Calculated properties

We ran DFT-r2SCAN on Ba2Pd6SbTe [C2/m] and found that its interband part of Im ε(ω) at a photon energy of 0.5 eV is 24, its interband part of Im ε(ω) at a photon energy of 0.75 eV is 17, its interband part of Im ε(ω) at a photon energy of 1 eV is 16, its interband part of Im ε(ω) at a photon energy of 1.25 eV is 14, its interband part of Im ε(ω) at a photon energy of 1.5 eV is 18 and its interband part of Im ε(ω) at a photon energy of 2 eV is 16.

We ran r²SCAN+rVV10 on C₂₂H₄₂Cl₄N₄Pd [C2/m] and found that its energy above hull (E_hull) is 129 meV atom⁻¹, its cohesion energy is 4.28 eV/atom and its crystallographic density D_x is 1.52 g/cc.

When NpOCl₃ [P4₂/mnm] is calculated with r²SCAN+rVV10, the average atomic basin volume of neptunium from Bader analysis is 16.7 Å³, the average atomic basin volume of oxygen from Bader analysis is 15.9 Å³ and the average atomic basin volume of chlorine from Bader analysis is 31.7 Å³.

We ran DFT-r2SCAN on TmPdSn [P-62m] (remark: metallic, and in good metals electrons carry most of the heat) and found that its κ_e (Wiedemann–Franz, 300 K) is 19 W/(m K), its ratio of bulk modulus to shear modulus is 2.28, its longitudinal elastic wave velocity (v_l) is 4.06 km/s, its speed of sound (transverse waves) is 2.14 km/s, its average speed of sound is 2.39 km/s, its Debye temperature θ_D is 258 K and its κ_ph,min is 0.61 W/(m K).

When C₁₃H₆F₅N [P1̄] is calculated with r²SCAN+rVV10 shifted to the HSE06 gap, the n (λ = 589 nm, E at 48° to b) is 1.48, the refractive index at 589 nm in a direction 34° from the a axis is 1.92 and the refractive index (589 nm, 19° from c) is 2.53.

We ran DFT-r2SCAN on Co₆NiRh [P6̄m2] (remark: metallic, and in good metals electrons carry most of the heat) and found that its ratio of bulk modulus to shear modulus is 2.57, its longitudinal elastic wave velocity (v_l) is 6.01 km/s, its speed of sound (transverse waves) is 3.04 km/s, its average speed of sound is 3.41 km/s, its Debye temperature θ_D is 454 K and its κ_ph,min is 1.3 W/(m K).

When BaRh2In5 [Immm] is calculated with DFT-r2SCAN, the shear modulus μ is 26.3 GPa, the Young's modulus is 68.9 GPa, the lateral contraction ratio ν is 0.31, the crystallographic density D_x is 7.88 g/cc, the B is 58.5 GPa and the elastic anisotropy (universal index) is 0.50.

When manganese gallate [I4̄] is calculated with r²SCAN+U, the ΔH_f is -2.1 eV/atom.

When LaGdZn2As2O2 [P4mm] is calculated with DFT-r2SCAN, the energy offset ΔE to the next same-spin valence band is 0.00 eV.

We ran r²SCAN+U on Tm₂CuB₄O₁₀ [P2₁/c] and found that its spin splitting between the valence band edges is 0.12 eV and its opposite-spin CBM relative to the overall CBM is 3.39 eV.

When Ca₂Co₃Rh₂B₄ [Fmmm] is calculated with DFT-r2SCAN, the R at λ = 450 nm is 47 %, the R at λ = 550 nm is 53 %, the R at λ = 633 nm is 55 % and the R at λ = 650 nm is 55 %.

When C₃H₅BrCuN₃S [P2₁/c] is calculated with DFT-HSE06, the calculated smallest valence-to-conduction band separation at the same k-point is 3.67 eV and the calculated band gap with SOC is 3.60 eV.

We ran DFT-r2SCAN on CoRh₃Zn₂ [P4/mmm] and found that its absorption cross section per unit volume of a small sphere in water from 400 to 700 nm is 15 μm²/μm³ and its absorption cross section per unit volume of a small sphere in water from 700 to 1350 nm is 4.3 μm²/μm³.

When ScNb3S6 [P6322] is calculated with DFT-r2SCAN, the elastic constant C11 is 202 GPa, the elastic constant C12 is 55.6 GPa, the elastic constant C13 is 46.0 GPa, the elastic constant C33 is 153 GPa and the elastic constant C44 is 57.0 GPa.

When Mn₂BiTe [P6̄m2] is calculated with DFT-r2SCAN, the g(E_F) is 0.26 per eV per atom.

We ran DFT-r2SCAN on LaCuGa₂ [Cmcm] and found that its resistivity–mean free path product along the worst axis is 32.6 ×10⁻¹⁶ Ω m².